Simulation summary

| Formula | System | Theory | Remark | Shortest bond length Pd-Pd [Å] | Longest bond length Pd-Pd [Å] | Bond length Pd-W (to the adsorbate) [Å] |
|---|---|---|---|---|---|---|
| pristine palladium (111) substrate | surface Pd atom (bonded to 9 Pd, and to W of the adsorbate; 0.1 Å above the adsorbate-free surface's top heavy atom; one of 3 alike) beside the adsorbed product of the step WF6 → WF5* + F*, coverage 0.95 per nm² | r2SCAN+rVV10 | the product may have lower forms | 2.70 | 2.83 | 2.69 |